DFT results

LDA gives CaPbSeO6 [P312] (remark: without LO-TO splitting) a maximum zone-center phonon frequency (no LO-TO splitting) of 656 cm-1.